{"compound": "hexagonal niobium diboride", "space_group": "P6/mmm, no. 191", "system": "O trapped at a vacancy of B, O adjacent to 1 B", "method": "DFT (r2SCAN)", "remark": "the real crystal is probably full of vacancies, unlike this ideal one", "minimum O-B distance [angstrom]": 1.38, "O–vacancy distance (vacancy on the nearest ideal B site) [angstrom]": 0.79}